According to PBEsol, osmium(VI) oxide (OsO3) (Pm-3m, no. 221) has a bulk modulus of 250 GPa. At the HSE06@PBE level, Ga2S2Te (I4_1md, no. 109) (+1.6% isotropic strain within the (001) plane) shows a computed band gap of 2.95 eV. According to PBE, Ir3VO8 (Cmmm, no. 65) has a density of 9.725 g/cm³, a mean distance to the nearest neighbour of 1.954 Å, a lattice constant a of 6.422 Å, a lattice constant b of 6.427 Å, a lattice constant c of 6.251 Å and a mean distance from the Ir site to its 6 nearest neighbours of 2.004 Å. According to PBE, SrFe2AuGe (P4/nmm) has an energy of formation of -0.09 eV/atom. At the CHGNet 0.3.0 (machine-learned potential) level, ZrTiN2O (Cm, no. 8) (under an applied pressure of 20 GPa) shows a volume of 10.4 Å³/atom. At the LDA level, Ru6Ge2Si (P-6) shows a volume of 13.7 Å³/atom. According to PET-OMAD-S (machine-learned potential), ordered Ba0.5Ca0.5Pd2P2 (I4/mmm, no. 139) has a shear modulus (Hill average) of 45.18 GPa, a Young's modulus (Hill average) of 118.8 GPa, an elastic constant C11 of 175.2 GPa, an elastic constant C12 of 77.30 GPa, an elastic constant C13 of 64.02 GPa and an elastic constant C33 of 204.1 GPa. At the PBE level, Cs3NbO8 (I-42m) shows an energy of formation of -1.44 eV/atom.